Computed values

transition-state theory on optB88-vdW//r²SCAN+rVV10 (no better than guessing on published processes) run on clean (110) surface of molybdenum in comparison with amorphous SiO2 bearing 4.1 OH per square nanometer, initial uptake of Mo(CO)6 after the inhibitor pyridine (100 Pa; a layer with a one-molecule gap in each cell wherever it stays), 10 Pa precursor partial pressure (remark: r2SCAN+rVV10 missed its lab check on sticking probabilities; first steps on ideal surfaces, not a film's selectivity; one patch of a glass that a learned potential made; the slab has a lower form; this approach missed its lab check on selectivity; uptake on Mo(110) is rough) finished: base-10 logarithm of the uptake rate on Mo(110) relative to SiO2 at 150 °C = 4.0, base-10 logarithm of the uptake rate on Mo(110) relative to SiO2 at 250 °C = 3.0, base-10 logarithm of the uptake rate on Mo(110) relative to SiO2 at 350 °C = 2.0